DFT results

According to HSE06 with spin–orbit coupling, the InGaAs (50% In)/In0.5625Al0.1875Ga0.25As heterojunction, (001) orientation, at the in-plane lattice constant of InP has a conduction band offset (second layer relative to the first layer) of 0.135 eV, a valence band offset (first layer relative to the second layer) of 0.095 eV, a calculated bandgap of the first layer of 0.652 eV and a calculated bandgap of the second layer of 0.882 eV.
According to HSE06 with spin–orbit coupling, the InAlAs (56.25% In)/In0.4375Ga0.5625As0.8125Sb0.1875 heterojunction, (001) orientation, at the in-plane lattice constant of InP has a conduction band offset (second layer relative to the first layer) of -0.357 eV, a valence band offset (first layer relative to the second layer) of -0.433 eV, a calculated bandgap of the first layer of 1.293 eV and a calculated bandgap of the second layer of 0.503 eV.
According to HSE06 with spin–orbit coupling, In0.8125Al0.1875As0.4375P0.5625/In0.5625Ga0.4375As on InP(001) has a conduction band offset (second layer relative to the first layer) of -0.373 eV, a valence band offset (first layer relative to the second layer) of -0.325 eV, a calculated bandgap of the first layer of 1.300 eV and a calculated bandgap of the second layer of 0.601 eV.
At the HSE06 with spin–orbit coupling level, the MgZnO (31.25% Mg)/zinc oxide heterojunction, (0001) orientation, at the in-plane lattice constant of GaN shows a conduction band offset (second layer relative to the first layer) of -0.439 eV, a calculated bandgap of the first layer of 3.141 eV and a calculated bandgap of the second layer of 2.459 eV.